At the DFT-r2SCAN level, Fe1 Ni1 Pt1 V1 (I-4m2, no. 119) shows an avg. Im ε_inter for λ from 800 to 2500 nm of 39.
At the DFT-r2SCAN level, Au4 Mg2 Y1 Zr1 (P4/mmm, no. 123) (remark: metallic, and in good metals electrons carry most of the heat) shows a κ_el at 300 K from the Wiedemann–Franz relation of 29 W/m-K, a bulk modulus divided by modulus of rigidity of 3.72, a longitudinal sound velocity of 3.67 km/s, a transverse elastic wave velocity v_t of 1.63 km/s, an average sound velocity of 1.84 km/s, a Debye characteristic temperature of 203 K and a minimum lattice thermal conductivity κ_min of 0.53 W/m-K.
At the DFT-r2SCAN level, Mg6RhZn (I4/mmm) shows a formation energy from the elements of -0.18 eV atom⁻¹.
At the DFT-r2SCAN level, Ni1 Pt1 (Cmcm, no. 63) shows a DOS at E_F with SOC of 1.08 per eV per atom and a spin-orbit-corrected cohesive energy E_coh of 4.88 eV atom⁻¹.
According to DFT-r2SCAN, Zn2 Zr1 (P6/mmm, no. 191) has an ε_2^inter(0.5 eV) of 15, an ε_2^inter(0.75 eV) of 17, an ε_2^inter(1 eV) of 22, an ε_2^inter(1.25 eV) of 20, an ε_2^inter(1.5 eV) of 22 and an ε_2^inter(2 eV) of 14.
According to r²SCAN+rVV10, Au1 Ba1 La1 Te3 (Pnma, no. 62) has a m_e* of 0.78 m_e.
According to r²SCAN+rVV10, Y4SnTe3 (I4/mmm) has an ε_2^inter(3 eV) of 7.1 and an ε_2^inter(5 eV) of 7.7.
At the r²SCAN+rVV10 level, Cl8 Sn2 Tl1 Y1 (P-1, no. 2) shows a number of electrons in occupied 6s states per Tl atom of 2.0, a mean energy of the filled thallium 6s states measured from the valence band edge of -3.25 eV, a number of electrons in occupied 6p states per Tl atom of 0.7, a number of electrons in occupied 4d states per Y atom of 1.6, a number of electrons in occupied 5s states per Sn atom of 1.9 and a mean energy of the filled tin 5s states measured from the valence band edge of -4.35 eV.
At the DFT-r2SCAN level, Al2 Ni9 Sc1 (P4/mmm, no. 123) shows a net magnetization of 0.19 μ_B/atom.
According to DFT-r2SCAN, Ba7 O21 Ta4 Ti2 (R-3m, no. 166) has a m_h* (ab plane) of 1.9 m_e and an effective mass of holes in the c direction of 23 m_e.
At the DFT-r2SCAN level, La1 Ru1 Zn11 (C2/m, no. 12) shows a number of electrons in occupied 5d states per La atom of 3.2, a lanthanum 5d band centre (filled states only, Fermi level at zero) of -2.25 eV, a number of electrons in occupied 4f states per La atom of 0.2, a lanthanum 4f band centre (filled states only, Fermi level at zero) of -1.69 eV, a number of electrons in occupied 4d states per Ru atom of 8.0 and a ruthenium 4d band centre (filled states only, Fermi level at zero) of -2.06 eV.
According to r²SCAN+rVV10 shifted to the HSE06 gap, Se6 Tl3 U2 Y1 (C2/m, no. 12) has a computed absorption edge offset above E_g of 0.02 eV, a direct absorption onset at α = 10 μm⁻¹ of 1.56 eV, a direct contribution to the absorption coefficient at 589 nm of 20 per μm and a limiting efficiency of a 0.5-micrometre-thick solar cell based on the direct absorption spectrum of 31.8 %.
At the r²SCAN+U level, nickel(II) metavanadate (NiV2O6) (P42/mnm, no. 136) shows a computed E_gap of 0.83 eV.
At the DFT-r2SCAN level, Ni1 Ti2 V3 (R-3m, no. 166) shows a plasma energy ħω_p of 3.13 eV, a Fermi-surface rms average of v_F of 2.47 ×10⁵ m/s, a ρ_0 × λ of 13.5 ×10⁻¹⁶ Ω m², a minimum plasma energy ħω_p of 2.62 eV, a plasma frequency along the direction where it is highest of 3.36 eV and a resistivity–mean free path product along the best axis of 12.1 ×10⁻¹⁶ Ω m².
According to r²SCAN+U+rVV10, Co3 Ni1 O8 (R-3m, no. 166) has a m_e* of 4.50 m_e.
According to DFT-r2SCAN, Fe8 Ga1 Mg1 Ti2 (R3m, no. 160) has a logarithmic volume derivative of the magnetic moment of 1.61 and a bulk modulus B of 112 GPa.